HSE06 run on ZrGeO4 (space group I41/a), neutral O vacancy finished: M_tot(with vacancy) − M_tot(pristine) = 0.00 μB
r²SCAN run on rhombohedral AlCdSSb (space group R3m), neutral vacancy on the S sublattice (V_S) finished: M_tot(with vacancy) − M_tot(pristine) = 0.00 μB
r²SCAN run on triclinic GeHf3O12Sr4 (space group P-1), neutral vacancy on the Hf sublattice (V_Hf) finished: M_tot(with vacancy) − M_tot(pristine) = 0.00 μB
r²SCAN run on rhombohedral AsSc2Se (space group R-3m), neutral vacancy on the Se sublattice (V_Se) finished: M_tot(with vacancy) − M_tot(pristine) = 0.00 μB
r²SCAN+rVV10 run on orthorhombic Cs2Se3V (space group Cmcm), neutral vacancy on the vanadium sublattice (v_V) finished: M_tot(with vacancy) − M_tot(pristine) = -1 μB
r²SCAN+rVV10 run on rhombohedral F6HgSn (space group R-3), neutral vacancy on the F sublattice (V_F) finished: M_tot(with vacancy) − M_tot(pristine) = 1 μB
r²SCANh run on alpha-zinc pyrovanadate, neutral vacancy on the O sublattice (v_O) finished: M_tot(with vacancy) − M_tot(pristine) = 0.00 μB
r²SCAN run on monoclinic IrO4Y (space group P21/c), neutral vacancy on the O sublattice (V_O) finished: M_tot(with vacancy) − M_tot(pristine) = 1.86 μB
r²SCAN+U run on triclinic AlO8W3 (space group P-1), neutral vacancy on the Al sublattice (V_Al) finished: M_tot(with vacancy) − M_tot(pristine) = 3 μB
r²SCAN run on monoclinic Al3Gd2Pd (space group P21/m), neutral vacancy on the Pd sublattice (V_Pd) finished: M_tot(with vacancy) − M_tot(pristine) = 0.38 μB
r²SCAN run on monoclinic C6Nb5Ta (space group C2/m), neutral vacancy on the C sublattice (V_C) finished: M_tot(with vacancy) − M_tot(pristine) = 0.00 μB
r²SCAN+U run on ilmenite-type CoMnO3, neutral vacancy on the O sublattice (V_O) finished: M_tot(with vacancy) − M_tot(pristine) = 2 μB